| Compound | Case | Theory | Remark | pre-reaction coadsorption energy of the two molecules (negative values indicate binding) [eV] |
|---|---|---|---|---|
| amorphous SiO2 surface bearing 4.1 OH per square nanometer | etch step (*O)SiCl3 + HCl(g) + H2O(g) → *OH + H2O(g) + SiCl4(g) (HCl breaking the last Si-O back bond, with H2O as the proton's relay; once the site has reacted with 2 HCl), at the Si that starts bonded to O at 1.61, Cl at 2.01, Cl at 2.03 and Cl at 2.04 Å, whose 1.61 Å bond breaks, 1.45 nm² cell | HSE06-D3(BJ)//r2SCAN+rVV10 with a CCSD(T) cluster correction | not checked against measurements; a proton is already shared or passed in the adsorbed state; one patch of a glass that a learned potential made; one site of one small amorphous model; the surface is metastable, as it has a lower form | -0.85 |